Computed values

- the gas-phase dissociative ionization e⁻ + Te(NH2)(NEt2) → Te(NEt2) + NH2⁺ + 2 e⁻: r2SCAN-D4//ωB97X-D3(BJ) (remark: not checked against measurements) 0 K thermochemical limit for the reaction 13.05 eV
- gas-phase proton-transfer reaction Al(OH)Cl2 + H2O → Al(OH)2Cl + HCl: collision-limit rate theory on ωB97M-V//ωB97X-D3(BJ) (remark: this method missed its lab check on rates; no saddle was found, and the real rate may be far lower) upper bound on log10(reaction probability per collision) at 100 °C (high-pressure limit) -2.8, upper bound on log10(reaction probability per collision) at 200 °C (high-pressure limit) -2.3, upper bound on log10(reaction probability per collision) at 300 °C (high-pressure limit) -2.0, upper bound on log10(reaction probability per collision) at 400 °C (high-pressure limit) -1.7
- single-layer MoS2 loaded with 8.6 nm⁻² of added H, recoil ejection of H2S from the surface, kick along the outward normal to the group H2S as a whole, which has 1 S-Mo bond to the surface and whose S lies 0.66 Å below the highest atom, 1.40 nm² cell at 0 K: PBEsol on r2SCAN geometries (remark: not checked against measurements) energy required to fully detach neutral H2S without re-optimisation of either fragment 0.76 eV
- polar orthorhombic Pca2_1 phase of HfO2 with 12.5% of its cations replaced by La plane by plane in adjacent planes normal to its a axis and 3.12% of its O sites vacant for charge compensation, stress-free, Hf28La4O62 cell, uniform polarization reversal with oxygen crossing the cation planes, through Pbcm: PBEsol (remark: the same calculation in r2SCAN+rVV10 missed its lab check; includes an atom's hop to another site; real films switch at far lower fields) E_c (intrinsic, max. path slope, forward) 18.9 MV/cm, backward intrinsic coercive field (maximum-slope estimate from the switching path) 19.0 MV/cm
- tetragonal (P42/nmc) HfO2 with Sc on 12.5% of the cation sites and W on 6.25% of the cation sites, stress-free, one quasi-random Hf26Sc4W2O64 cell: r2SCAN+rVV10 (remark: the tetragonal cell is distorted, and is tetragonal only on average; the atoms moved further after the cell was relaxed, which leaves some stress) volume per cation site 33.04 Å³
- cubic Y2O3 in Ia-3, Sb on Y's site, in its lowest form at each charge: HSE06 (remark: not checked against measurements) (+2/0) CTL above the VBM 3.18 eV, pressure derivative of the (+2/0) level position above the valence-band maximum 35 meV/GPa, ∂(E_CBM − ε(+2/0))/∂P -6 meV/GPa
- m-HfO2(-111) (bare, then O exchanged for 2 Br, 3.1/nm²), recoil ejection of HfBr2 from the surface, kick along the outward normal to the group HfBr2 as a whole with ligands that it shared with its neighbours, which has 4 Hf-O and 3 Br-Hf bonds to the surface and whose Hf lies 2.50 Å below the highest atom, 1.31 nm² cell at 0 K, one trajectory after a recoil of 30.62 eV: r2SCAN molecular dynamics polar emission angle of HfBr3O on clearing the surface 40 degrees, translational kinetic energy of HfBr3O parallel to the surface at the moment of escape 2.35 eV, rovibrational kinetic energy of HfBr3O as it clears the surface 2.10 eV, slab KE as the HfBr3O fragment clears the surface 5.27 eV, largest slab-atom displacement at the moment the ejected HfBr3O comes clear 1.92 Å
- P21/c Hf0.25Zr0.75O2 with 6.25% of the cations replaced by Sc, charge-balanced by O vacancies at 1.56% site concentration, stress-free, one quasi-random Zr23Hf7Sc2O63 cell: HSE06 on r2SCAN+rVV10 geometries (remark: not checked against measurements) computed E_gap (counting any defect levels) 5.1 eV
- bare (110)-oriented tantalum surface, Cl atom (in Cl3Hf; bonded to Hf, and to 3 Ta of the surface; one of 2 alike) of the adsorbed product of the step HfCl4 → HfCl3* + Cl*, coverage 0.81 per nm²: r2SCAN ΔSCF on r2SCAN+rVV10 geometries (remark: not checked against measurements; the product may have lower forms) ΔBE(Cl 2p3/2) vs. Cl bonded to Hf in HfCl4(g) (adsorbate-free surface work function Φ added) -0.95 eV, Cl 2p3/2 BE shift, initial-state part (adsorbate-free surface WF added, reference: Cl bonded to Hf in gas-phase HfCl4) 1.92 eV, Cl 2p3/2 BE shift due to final-state effects, referenced to Cl bound to Hf in HfCl4 vapor (WF of the adsorbate-free surface added to the BE) -2.87 eV
- diffusion of the pair of substitutional S and a vacancy on Al sites along the coincidence interface of Al3Sc(111) with N-terminated WC-type TaN(0001), matched at 1:4 surface cells, rotated by 0°, TaN strained by -1.6% and -1.6%: PBEsol (remark: the same calculation in r2SCAN missed its lab check; an idealized interface) E_segr vs the same defect in bulk Al3Sc (<0 = bound) -0.75 eV
- hydroxylated wurtzite ZnO(0001) with 5.6 bridging OH/nm², reaction OH* + MeOH → OMe* + H2O (surface group's replacement), 1.08 nm² cell: r2SCAN+rVV10 (remark: the polar slab has an unscreened field) change in zero-point energy on adsorption, before reaction 0.00 eV
- gaseous YCp2Br, name: bromobis(cyclopentadienyl)yttrium: ωB97X-D3(BJ) zero-point energy 4.626 eV
- thermal atomic layer deposition of copper on Cu(111) from Cu(hfac)(cod) and N2O, dosed in that order, doses: 10 Pa for 2 s then 100 Pa for 10 s, with 5 s purges, cod: 1,5-cyclooctadiene, hfac: hexafluoroacetylacetonate: a mean-field microkinetic model on r2SCAN+rVV10//rev-vdW-DF2 (worse than guessing on published processes) (remark: this model missed its lab check; the precursor already loosens a ligand as it lands; the model has no sink for the precursor's carbon, so any that stays limits growth; saturation is unsure, as dense layers rebuild the surface; no growth of Cu, with solid C favoured; that may be false, as this functional puts deposition too far uphill) net Cu loading per cycle at T = 100 °C 0.00 atoms/nm², net Cu loading per cycle at T = 200 °C 0.00 atoms/nm²
- α-quartz SiO2 in P3221, N on O's site next to interstitial Na, charge -1, spin 1/2, about C1 symmetry, nucleus: O with 2 Si at 1.59 to 1.66 Å, 1.66 Å from the atom with the most spin: HSE06 (remark: this charge is never the stable one) oxygen-17 hyperfine interaction tensor eigenvalue closest to zero -13.9 MHz, ¹⁷O principal hyperfine coupling constant (middle by magnitude) -14.1 MHz, largest-magnitude principal value of the ¹⁷O hyperfine tensor -19.8 MHz, core contribution to the ¹⁷O Fermi contact term 1.03 MHz
- amorphous 4:2:3 indium-gallium-zinc oxide, H atom (neighbours Ga at 1.56 Å (which has 3 O); nearest O at 2.94 and 2.96 Å) at an O vacancy holding one H (charge -1; as H on metal; the missing O was bonded to 1 In, 1 Ga and 1 Zn; nearest metals Ga at 1.8 Å, Zn at 2.5 Å, In at 2.6 Å, Zn at 3.0 Å and In at 3.5 Å): r2SCAN (remark: such values missed their lab check, which had only other elements; a learned potential made the glass; it may ionize in a larger cell; metals trap two of the electrons, and in HSE06 such forms are almost never as stable as charge +1) electric quadrupole coupling constant C_Q of the ²H nucleus 0.077 MHz, EFG asymmetry parameter η 0.07
- pristine MgO(100), ordered monolayer of the sulfonic acid C4H10O3S (R-SO3H → RSO3* + H*, R = butyl, H* on a surface anion), 4.55 molecules per nm², 2 per cell: optB88-vdW on rev-vdW-DF2 geometries (remark: not checked against measurements) ΔE_rxn per molecule (vs uncoated surface + gas, negative if favourable) -2.48 eV